Computed values

Formula & Symmetry & System & Theory & Remark & Formation energy [eV/atom] \\
\hline
OsGe & P2$_{1}$3 & - & r2SCAN & - & 0.10 \\
Mn$_{2}$FeGa$_{3}$ & P4/mmm & - & PBEsol & - & -0.14 \\
CsScSSe & R3m & - & SevenNet-l3i5 (machine-learned potential) & - & -1.63 \\
RbScS$_{2}$ & P6$_{3}$/mmc & - & r2SCAN & - & -2.01 \\
Sr2CaSn3O9 & Pm & - & PBEsol & - & -2.32 \\
Tl2SCl4Br2 & I4/mmm & - & PBEsol & - & -0.58 \\
In$_{5}$As$_{3}$S$_{3}$ & Pmm2 & - & PET-MAD-S 1.6 (machine-learned potential) & - & -0.52 \\
AlNbF$_{8}$ & Amm2 & - & SevenNet-0 (machine-learned potential) & - & -3.07 \\
Zr$_{2}$PdAuGa$_{2}$ & P$\bar{3}$m1 & P-3m1 order with 38% unlike pairs & r2SCAN & doubtful: it includes the strain energy of another functional's geometry & -0.72 \\
Sb2Al2NAs3 & P-4m2 & - & HSE06 & doubtful: it includes the strain energy of another functional's geometry & 0.12 \\
CaPdO$_{3}$ & P6$_{3}$mc & - & PBEsol & - & -1.43 \\
Mo$_{3}$Au$_{2}$ & I4/mmm & - & LDA & doubtful: it includes the strain energy of another functional's geometry & 0.17 \\
Mg$_{3}$Sn$_{2}$S$_{2}$Te$_{3}$ & R3m & - & HSE06 & - & -0.75 \\
Ta$_{2}$Sn$_{3}$S$_{6}$Se$_{4}$ & P3m1 & - & rev-vdW-DF2 & - & -0.62 \\
Fe6GaAl5 & Cmmm & spins ferromagnetic & PBEsol & - & -0.33 \\
Sr2CuP2O8 & C2/m & - & LDA & doubtful: it includes the strain energy of another functional's geometry & -2.76 \\
Ti$_{3}$Ni$_{3}$PtP$_{4}$ & Cm & - & r2SCAN & - & -0.86 \\
V$_{4}$InAlC$_{2}$ & P$\bar{6}$m2 & - & LDA & - & -0.51 \\
Mo$_{2}$WNi$_{3}$AlGe$_{2}$ & Pm & - & SevenNet-0 (machine-learned potential) & doubtful: it relaxed to a cell whose proportions differ from the given one's by over 8% & -0.19 \\
Y$_{4}$PdO$_{7}$ & C2/m & - & SevenNet-0 (machine-learned potential) & - & -2.99 \\
Mg3RuPd2InPb2 & Amm2 & - & r2SCAN & - & -0.28 \\
Sc$_{5}$RhNi$_{4}$ & P4/mmm & - & OFR2 & doubtful: it includes the strain energy of another functional's geometry & -0.59 \\
PtPd$_{2}$Cu$_{9}$ & I4/mmm & I4/mmm order with 56% unlike pairs & MACE-MPA-0 (machine-learned potential) & - & -0.12 \\
Ga$_{6}$SbN$_{2}$As$_{5}$ & Cm & - & TPSS & doubtful: it includes the strain energy of another functional's geometry & -0.05 \\
CrMo$_{3}$C$_{2}$N$_{2}$ & P$\bar{6}$m2 & - & optB86b-vdW & - & -0.38 \\
AgGeSeF & P4/nmm & - & LDA & doubtful: it includes the strain energy of another functional's geometry & -0.77 \\
SnGe$_{2}$SeTe$_{2}$ & Cm & - & PET-OMat-S (machine-learned potential) & - & -0.21 \\
C4H12I2CuN20 & P4nc & - & SevenNet-l3i5+D3(BJ) (machine-learned potential) & doubtful: it relaxed to a cell whose proportions differ from the given one's by over 8% & -0.05 \\
Al$_{2}$Cu$_{2}$PtRu & No. 42 & - & vdW-DF-C09 & doubtful: it includes the strain energy of another functional's geometry & -0.06 \\
K2ScRuO6 & Fm-3m & - & r2SCAN & - & -1.97 \\
Cd$_{3}$GeO$_{4}$ & P1 & - & PBEsol & - & -1.13 \\
NaLi$_{2}$YP$_{2}$ & P$\bar{3}$m1 & - & MACE-MPA-0 (machine-learned potential) & - & -0.92 \\